Calculated properties

Crystal; Symmetry; expt.; Method; Result
ScHf2Ti6N11; C2/m; -; GGA-PBEsol; "density 6.42 g/cm³; states at Fermi level 0.22 per eV per atom"
NaSr₆O₆F; R3̄, no. 148; -; r²SCAN; "density 4.65 g/cm³; energy above competing phases 60 meV/atom; cohesive energy 5.04 eV/atom"
TeSeO4; P21; TeSeO4 (Cc): density 4.927 g/cm³ (X-ray diffraction); optB88-vdW; "density 5.12 g/cm³; energy above competing phases 13 meV/atom"
Ac₂PS; R3̄m, no. 166; -; r²SCAN; "density 7.17 g/cm³; energy above competing phases -8 meV/atom; cohesive energy 5.44 eV/atom; states at Fermi level 0.34 per eV per atom"
BaThRh₂; Pmmn, no. 59; -; r²SCAN; "density 8.96 g/cm³; cohesive energy 5.34 eV/atom; states at Fermi level 0.427 per eV per atom"
Cs4NaSnWO3F9; P21/m; -; r²SCAN; "density 5.13 g/cm³; cohesive energy 4.52 eV/atom"
Hf8N8Te9; R-3m; -; r²SCAN; "density 8.71 g/cm³; energy above competing phases 82 meV/atom; cohesive energy 5.62 eV/atom; states at Fermi level 0.22 per eV per atom"
Ti₃Ge; I4̄, no. 82; -; r²SCAN; "density 5.36 g/cm³; energy above competing phases 15 meV/atom; cohesive energy 4.96 eV/atom; states at Fermi level 0.82 per eV per atom"
Hf5Rh2B12; R-3m; -; r²SCAN; "density 10.77 g/cm³; energy above competing phases 78 meV/atom; cohesive energy 7.02 eV/atom; states at Fermi level 0.18 per eV per atom"
CsSc₃Te₄; P3̄m1, no. 164; -; r2SCAN+rVV10; "density 5.30 g/cm³; energy above competing phases 6 meV/atom; cohesive energy 4.35 eV/atom; states at Fermi level 0.36 per eV per atom"
LaVO4; I41/a; -; r2SCAN+U; "density 5.22 g/cm³; energy above competing phases 17 meV/atom"
MgIn₂N₂; R3̄m, no. 166; -; r²SCAN; "density 6.45 g/cm³; energy above competing phases 14 meV/atom; cohesive energy 3.56 eV/atom"
T-yttrium orthotantalate; I4₁/a, no. 88; YTaO4 (phase not stated): density 7.5 g/cm³ (Nb-activated phosphor); r²SCAN; "density 7.49 g/cm³; energy above competing phases 15 meV/atom; cohesive energy 7.45 eV/atom"
SrNb₂O₃; I4/mmm, no. 139; -; r²SCAN; "density 6.10 g/cm³; cohesive energy 6.28 eV/atom; states at Fermi level 0.361 per eV per atom"
HfTeO₄; Pna2₁, no. 33; -; r²SCAN; "density 7.68 g/cm³; energy above competing phases 152 meV/atom; cohesive energy 5.63 eV/atom"
AcCuBi₂; I4/mmm, no. 139; -; r2SCAN+rVV10; "density 10.42 g/cm³; energy above competing phases 23 meV/atom; cohesive energy 3.89 eV/atom; states at Fermi level 0.27 per eV per atom"
BaZr₄N₆; P2₁/m, no. 11; -; r²SCAN; "density 5.69 g/cm³; energy above competing phases -40 meV/atom; cohesive energy 6.61 eV/atom"
Ni₆ZnSnN₂; P4/mmm, no. 123; -; r²SCAN; "density 8.59 g/cm³; energy above competing phases 38 meV/atom; cohesive energy 4.33 eV/atom; states at Fermi level 0.34 per eV per atom"
YSc3Hf5Ge8Se24; Cm; -; r2SCAN+D4; "density 5.71 g/cm³; energy above competing phases 37 meV/atom"
MoIn₂₆SnP₂₆; F4̄3m, no. 216; -; r2SCANh; "density 4.75 g/cm³; energy above competing phases 127 meV/atom"
AgMgInSe₃; Cm, no. 8; -; r2SCAN+rVV10; "density 4.94 g/cm³; energy above competing phases 26 meV/atom; cohesive energy 3.42 eV/atom"
B2 ScAl; Pm3̄m, no. 221; -; r²SCAN; "density 3.12 g/cm³; energy above competing phases 6 meV/atom; cohesive energy 4.28 eV/atom; states at Fermi level 0.36 per eV per atom"
SnTe₂ (tin ditelluride); Pa3̄, no. 205; -; r²SCAN; "density 5.64 g/cm³; energy above competing phases 72 meV/atom; cohesive energy 2.71 eV/atom; states at Fermi level 0.11 per eV per atom"
ordered In₀.₅Al₀.₅P; I4̄2d, no. 122; -; r2SCAN+rVV10; "density 3.72 g/cm³; energy above competing phases -2 meV/atom; cohesive energy 3.91 eV/atom"
Ba11Ca6MgB12N24; Cm; -; r2SCAN+rVV10; "density 4.21 g/cm³; energy above competing phases 3 meV/atom; cohesive energy 5.58 eV/atom"
BiAuTe; P2₁3, no. 198; -; r²SCAN; "density 10.48 g/cm³; energy above competing phases 70 meV/atom; cohesive energy 2.74 eV/atom; states at Fermi level 0.49 per eV per atom"
LiBa₂WO₆; Fm3̄m, no. 225; -; r²SCAN; "density 6.80 g/cm³; energy above competing phases 74 meV/atom; cohesive energy 5.69 eV/atom; states at Fermi level 0.53 per eV per atom"
CaNiSn₂; Cmcm, no. 63; -; r²SCAN; "density 6.09 g/cm³; cohesive energy 3.79 eV/atom; states at Fermi level 0.409 per eV per atom"
Se₃O₄; R3̄, no. 148; -; r²SCAN; "density 3.73 g/cm³; energy above competing phases 75 meV/atom; cohesive energy 3.24 eV/atom"
La3Tl2; P4/mbm; -; r²SCAN; "density 8.04 g/cm³; energy above competing phases 34 meV/atom; cohesive energy 3.65 eV/atom; states at Fermi level 1.00 per eV per atom"
Bi₃SbS₆; Pmc2₁, no. 26; -; r2SCAN+rVV10; "density 6.26 g/cm³; energy above competing phases 3 meV/atom; cohesive energy 3.31 eV/atom"
MgCrN₂; C2/c, no. 15; -; r²SCAN; "density 4.65 g/cm³; cohesive energy 4.45 eV/atom; states at Fermi level 0.357 per eV per atom"